Simulation summary

DD-PBE0 on HSE06 geometries gives substitutional Ge on the N site (Ge$_{\mathrm{N}}$) in beta-Si$_{3}$N$_{4}$ (charge 0, spin 1/2, on the N site with 3 Si at a mean 1.73 Å, about C3h symmetry, nucleus: N with 3 Si at 1.71 to 1.74 Å, 3.04 Å from the atom with the most spin, mean of 6 alike) (remark: this charge is never the stable one) an isotropic hyperfine parameter A$_{iso}$ of ¹⁴N of 5.52 MHz, a dipolar hyperfine coupling T of ¹⁴N (A∥ = A$_{iso}$ + 2T) of 0.82 MHz, a ¹⁴N nuclear quadrupole coupling constant of -2.20 MHz and a spin density integrated over the atom's Voronoi cell of 0.017 electrons.

r2SCAN on HSE06 geometries predicts that Al on the N site (Al$_{\mathrm{N}}$) in aluminum nitride (AlN) (charge 0, spin 1, about C3v symmetry, nucleus: N with 4 Al at 1.86 to 1.92 Å, 3.4 Å from the atom with the most spin, mean of 3 alike) (remark: in a test radical the isotropic part was over 25% off the all-electron value) has an isotropic hyperfine parameter A$_{iso}$ of ¹⁴N of 1.88 MHz and a dipolar hyperfine coupling T of ¹⁴N (A∥ = A$_{iso}$ + 2T) of 0.56 MHz.

r2SCAN on HSE06 geometries predicts that Sb on N's site in wurtzite GaN [P63mc] (charge +2, spin 1, about C1 symmetry, nucleus: N with 4 Ga at 1.90 to 1.98 Å, 3.25 Å from the atom with the most spin, mean of 2 alike) (remark: the ground state is unsure; in a test radical the isotropic part was over 25% off the all-electron value) has an isotropic hyperfine parameter A$_{iso}$ of ¹⁴N of 6.61 MHz and a dipolar hyperfine coupling T of ¹⁴N (A∥ = A$_{iso}$ + 2T) of 2.58 MHz.